Calculated properties

* In2Ga3AlAs6 (P1): r²SCAN energy relative to the ordered C222 structure -1.145 meV atom⁻¹